gaseous SiBr2I2, name: dibromodiiodosilane
functional: ωB97M-V//ωB97X-D3(BJ)
I 5p character of the orbital vacated on vertical ionization: 96 %
rms radius of the hole orbital for vertical ionization: 2.5 Å

amorphous In-Ga-Zn oxide (In:Ga:Zn = 2:1:2), Ga atom (bonded to 5 O at 1.88 to 2.11 Å), defect-free, quenched sample 3
functional: LAK on r2SCAN geometries
remark: such values missed their lab check; a learned potential made the glass; the sign means little, as η is near 1
⁷¹Ga quadrupolar coupling constant C_Q: -3.4 MHz

Mg-doped GaAs (F-43m, 6.9×10²⁰ cm⁻³, 3.12% of Ga sites substituted), without spin-orbit coupling, periodic arrangement of neutral dopant atoms, undoped bulk r2SCAN cell dimensions
functional: TASK on r2SCAN geometries
remark: not checked against measurements
VBM shift upon doping, with host-core alignment: 0.056 eV
valence-band-edge spectral weight after doping: 98 %
percentage contribution of magnesium to the valence band maximum (VBM): 0.4 %
ΔE$_{C}$ on doping (host-core aligned): 0.065 eV
Bloch character retained by the conduction band edge: 91 %
atom-projected weight of Mg at the conduction band edge E$_{C}$: 0.0 %

Σ21 (111) twist grain boundary in fluorite CoSi2
functional: r2SCAN meta-GGA
remark: not checked against measurements
grain-boundary energy γ$_{GB}$: 1.088 J m-2
area-normalized excess volume: -0.05 Å

3C-SiC:P (F-43m, [P] = 3.0×10²¹ cm⁻³, 6.25% of Si sites), without spin-orbit coupling, periodic arrangement of neutral dopant atoms, undoped bulk r2SCAN cell dimensions
functional: r2SCAN meta-GGA
remark: the same calculation in HSE06 missed its lab check
Fermi level with the valence band maximum set to zero: 2.646 eV
m*$_{e}$,opt: 0.425 mₑ
plasma energy E$_{p}$ without background dielectric screening: 3.13 eV

tetragonal BaTiO$_{3}$, B in an interstitial position (B$_{\mathrm{i}}$)
functional: DD-RSH-CAM
remark: the perfect host is probably unstable at 0 K; this charge state isn't settled
nearest-neighbor B-O distance (charge state +3): 1.35 Å
nearest-neighbor B-O distance (charge state +2): 1.34 Å

gaseous GeF4, name: germanium tetrafluoride
functional: PBE0-D3(BJ)//ωB97X-D3(BJ)
IP_vert: 15.22 eV

gaseous WOI2, name: diiodooxotungsten
functional: PBE0-D3(BJ)//ωB97X-D3(BJ)
remark: not checked against measurements; probably a little low, as the bonds to iodine come out too short
EA_vert: 1.88 eV
vertical detachment energy (VDE) of the anion: 1.99 eV

amorphous mixed oxide of indium, gallium and zinc in the atomic proportions 2:2:1, O atom (bonded to 1 In, 2 Ga and 1 Zn; 2.52 Å from the defect) at interstitial H (charge +1; as a hydroxyl; nearest metals Ga at 2.4 Å, In at 2.5 Å, Ga at 2.5 Å, Zn at 2.6 Å and Ga at 2.9 Å)
functional: LAK on r2SCAN geometries
remark: such values missed their lab check; a learned potential made the glass
¹⁷O C_Q: -3.08 MHz

Ni, substitutional vanadium
functional: DFT (PBEsol)
on-site magnetic moment of the solute: -0.5 μB
total magnetization change on defect formation: -4.7 μB

amorphous mixed oxide of indium, gallium and zinc in the atomic proportions 3:1:2, O atom (bonded to 2 In and 1 Zn at 1.89 to 2.17 Å), sample 2, generated by quenching, no defect introduced
functional: r2SCAN meta-GGA
remark: such values missed their lab check; a learned potential made the glass
¹⁷O C_Q: 4.86 MHz
asymmetry η$_{Q}$ of the quadrupole coupling tensor: 0.71

gas-phase reaction Te(OiPr)2 → Te(OiPr) + OiPr
functional: a collision-limit estimate on PBE0-D3(BJ)
remark: not checked against measurements
log10 k$_{∞}$ (s⁻¹), upper bound, 200 °C: -5.1
log10 k$_{∞}$ (s⁻¹), upper bound, 300 °C: -0.7
log10 k$_{∞}$ (s⁻¹), upper bound, 400 °C: 2.5